DFT results

Calculations on carbon on the oxygen site with added hydrogen near the interface of a-HfO2 on a-InGaZnO4 (z = 3.1 Å into amorphous InGaZnO4, with z = 0 at interface 1) with TASK (remark: one site in one model; one charge is only metastable; the glass itself may hold the carrier; the passivant doesn't stay bonded at the defect; includes a wider rearrangement of the stack; its depth differs with its charge; the same calculation in HSE06 missed its lab check) yield an E(+3/+2) − E_V, with E_V of amorphous InGaZnO4 of 3.09 eV.
With HISS, we obtain for interstitial O near the interface of amorphous Al2O3 on amorphous InGaZnO4 (4.4 Å into the amorphous InGaZnO4 from interface 1, bonded to 2 O at charge +2, bonded to 2 Ga + 1 Zn at charge -2) (remark: one site in one model; includes a wider rearrangement of the stack; the defect moves or rebonds away from this site; not converged with the cell's size; the same calculation in HSE06 missed its lab check) an E(0/-2) − E_V, with E_V of amorphous InGaZnO4 of 2.17 eV.
With HISS, we obtain for interstitial O near the interface of amorphous SiO2 on amorphous InGaZnO4 (model 2) (6.3 Å into the amorphous InGaZnO4 from interface 2, bonded to 1 Ga + 1 In + 1 Zn at charge +2, bonded to 1 Ga + 1 In + 1 Zn at charge -2) (remark: one site in one model; the same calculation in HSE06 missed its lab check) an E(+2/+1) − E_V, with E_V of amorphous InGaZnO4 of 1.23 eV.